| Formula | Case | Theory | Y–O(ligand) Wiberg bond index | Wiberg bond order from Y to the ligand's OH | WBI_min(Y–OH2) | Largest Wiberg index between yttrium and any aqua ligand |
|---|---|---|---|---|---|---|
| aqueous [Y(HO2)(H2O)6]²⁺ | distorted dodecahedral, singlet, ligand bound by 1 O and 1 OH, protonated at coordinated O; ligand, in any protonation state: peroxide | ωB97M-V/SMD//B3LYP-D4 with no outer waters | 0.52 | 0.27 | 0.30 | 0.31 |